Simulation summary

K2CuP in Cmcm by r²SCAN → electronic dielectric permittivity ε_el (r2SCAN meta-GGA) 5.72
cubic Mg₄Nb₆O₁₉ in I23 by HSE06 → theoretical lowest direct bandgap 3.84 eV
orthorhombic Zr₃Pd₄Si₄ in Immm by phonons alone in r2SCAN, at 300 K → r2SCAN electron mean free path at 300 K, including any spin-orbit correction 16.4 nm, intrinsic (phonon-limited) resistivity ρ at 300 K 47.36 μΩ·cm
trigonal Li₂CeAs₂ in P3̄m1 by HSE06 → theoretical band-gap energy 1.19 eV
monoclinic Ca₂TaMoO₆ in P2₁/m by r2SCAN+U → net magnetic moment μ 0.00 μ_B/atom
orthorhombic Sn₃Se₄ in Pbam by HSE06 → theoretical band-gap energy 0.47 eV
tetragonal Ag₂ZnSnS₄ in I4̄2m by HSE06 → net magnetic moment μ 0.00 μ_B/atom
tetragonal Zn₃Mn₉O₁₆ in P4̄m2 by r²SCAN → mean atomic volume 10.8 Å^3/atom
ZnMn2S4 in Fd-3m by r²SCAN → largest site-resolved magnetic moment 3.83 μ_B, saturation magnetization 0.72 T, absolute DOS spin polarization at E_F 100 %, magnetic energy difference ΔE = E_other − E_FM (lowest-energy other order) 7 meV per magnetic atom
trigonal Ta₆CN in P3̄1c by r2SCAN, intrinsic part, bands filled at 300 K → unconventional spin Hall conductivity (r²SCAN, spin polarisation along the spin flow) 104 ħ/e S/cm, spin Hall conductivity σ_SH from the r2SCAN meta-GGA -915 ħ/e S/cm
orthorhombic Cu₂GeTeS₂ in Imm2 by HSE06 → theoretical lowest direct bandgap 1.27 eV
orthorhombic CuGa₃P₂Se₂ in Fmm2 by r²SCAN → net magnetic moment μ 0.00 μ_B/atom